First-principles data

Task: estimate the PBEsol+DMFT result for Cr substituting for Fe in L21 FeCo2Ga (1 in 8).
Answer: largest local d moment surviving at long times in the paramagnet 2.568 μ_B and largest equal-time local magnetic moment of any d shell 3.007 μ_B

Q: What does PBEsol+DMFT give for the (110) surface of CoPtNi3 (I4mm, no. 107) (3.6 Å film)?
A: The largest local d moment surviving at long times in the paramagnet is 1.678 μ_B and the largest equal-time local magnetic moment of any d shell is 1.890 μ_B.

Task: estimate the PBEsol+DMFT result for In substituting for Ga (site 2 of 2) in MnGa2S2Se2 (P1) (1 in 10).
Answer: largest local d moment surviving at long times in the paramagnet 4.786 μ_B and largest equal-time local magnetic moment of any d shell 4.809 μ_B

Q: What does PBEsol+DMFT give for RhPSe (P2_13, no. 198)?
A: The largest local d moment surviving at long times in the paramagnet is 0.000 μ_B and the largest equal-time local magnetic moment of any d shell is 1.175 μ_B.

Task: estimate the PBEsol+DMFT result for Ga substituting for Ti in ilmenite NiTiO3 (1 in 8) (remark: not the ground state).
Answer: largest local d moment surviving at long times in the paramagnet 1.833 μ_B and largest equal-time local magnetic moment of any d shell 1.885 μ_B

Task: estimate the PBEsol+DMFT result for Fe4CoGa (P4/mmm, no. 123).
Answer: largest local d moment surviving at long times in the paramagnet 2.344 μ_B and largest equal-time local magnetic moment of any d shell 2.646 μ_B

Q: What does PBEsol+DMFT give for ZrTi2TaN (P4/mmm, no. 123)?
A: The largest local d moment surviving at long times in the paramagnet is 0.085 μ_B, the largest equal-time local magnetic moment of any d shell is 1.548 μ_B and the mass enhancement factor is 1.093.

Q: What does PBEsol+DMFT give for the (110) surface of MnCoGa (I4mm, no. 107) (8.3 Å film)?
A: The largest local d moment surviving at long times in the paramagnet is 3.506 μ_B and the largest equal-time local magnetic moment of any d shell is 3.668 μ_B.

Q: What does PBEsol+DMFT give for Rh3Zn2Al (Cmmm, no. 65)?
A: The largest local d moment surviving at long times in the paramagnet is 0.051 μ_B, the largest equal-time local magnetic moment of any d shell is 1.091 μ_B and the mass enhancement factor is 1.120.

Task: estimate the PBEsol+DMFT result for Rh substituting for Cu in 2H-CuAlO2 (P63/mmc) (12.5% Rh).
Answer: largest local d moment surviving at long times in the paramagnet 1.086 μ_B and largest equal-time local magnetic moment of any d shell 1.455 μ_B

Q: What does PBEsol+DMFT give for Hf6CrPb2 (P-62m, no. 189)?
A: The largest local d moment surviving at long times in the paramagnet is 0.172 μ_B, the largest equal-time local magnetic moment of any d shell is 1.979 μ_B and the mass enhancement factor is 1.040.

Q: What does PBEsol+DMFT give for CrCoNiPt (Pmmm, no. 47)?
A: The largest local d moment surviving at long times in the paramagnet is 2.355 μ_B and the largest equal-time local magnetic moment of any d shell is 2.996 μ_B.

Q: What does PBEsol+DMFT give for a neutral Rh vacancy defect in Heusler LiRhGa2 (64-atom cell)?
A: The largest local d moment surviving at long times in the paramagnet is 0.045 μ_B and the largest equal-time local magnetic moment of any d shell is 1.137 μ_B.

Task: estimate the PBEsol+DMFT result for TbFe2Si2 (I4/mmm, no. 139) (remark: not the ground state).
Answer: largest local d moment surviving at long times in the paramagnet 0.354 μ_B and largest equal-time local magnetic moment of any d shell 1.708 μ_B

Task: estimate the PBEsol+DMFT result for VCo7 (Fm-3m, no. 225).
Answer: largest local d moment surviving at long times in the paramagnet 0.730 μ_B and largest equal-time local magnetic moment of any d shell 1.895 μ_B

Q: What does PBEsol+DMFT give for Cl substituting for O (site 1 of 4) in LaLuNb2O8 (P2, no. 3) (1 in 16)?
A: The largest local d moment surviving at long times in the paramagnet is 0.877 μ_B and the largest equal-time local magnetic moment of any d shell is 1.534 μ_B.